Simulation summary

lanthanum gadolinium oxide LaGd3O6 (Pm), V_{O}^0 center (site 3 of 6), supercell of 30 atoms
functional: DFT-PBE
mean outward shift of the defect site's first shell of neighbours: 0.048 Å
largest shift of a host atom: 0.131 Å

indium gallium aluminum antimonide InGaAlSb3 (P3m1)
functional: MACE-MPA-0 (machine-learned potential)
volume: 31.8 Å³ per atom

HfGeSi4N8 (Pm)
functional: PET-OMAD-S (machine-learned potential)
bulk modulus: 198 GPa

vanadium ruthenium cobalt silicide V3RuCo2Si3 (Imm2), (100) surface plane, 7.7 Å slab
functional: DFT-PBEsol
density of states within about 0.2 eV of the Fermi level: 0.858 states/eV per atom

Ru-Co-Al compound RuCoAl (Cmcm)
functional: PET-OMat-S (machine-learned potential)
bulk modulus: 182 GPa

Si-I(001), hydrogen-terminated film, 9.5 Å thick
functional: DFT (r2SCAN)
calculated smallest direct gap: 1.514 eV
observed: bulk Si (Fd-3m): smallest direct gap 3.4 eV (300 K)

Pt-Ag compound PtAg3 (Pm-3m)
functional: PET-OMat-S (machine-learned potential)
volume: 17.0 Å³ per atom

Sb3GaSe4Te2, V_{Sb}^0 center (site 2 of 3) in a sheet, supercell of 20 atoms
functional: r2SCAN+D3(BJ)
remark: doubtful
work function: 5.52 eV

Mn-Fe-Co compound Mn2Fe2Co (C2/m), (110) surface plane, 11.1 Å slab
functional: optB86b-vdW
net magnetic moment: 1.75 μB per atom

fluorite-type CoSi2(111) (Fm-3m), 15.4 Å slab
functional: DFT (LDA)
work function: 5.28 eV
observed: CoSi2 (Fm-3m): work function 4.4 eV

SbAsTa2O8 (P1)
functional: DFT-PBEsol
formation energy: -2.22 eV per atom

Na6GeSe (P-6m2), V_{Na}^0 center (3-fold site), 24-atom supercell, elemental reference states
functional: SevenNet-0 (machine-learned potential)
formation energy: -0.04 eV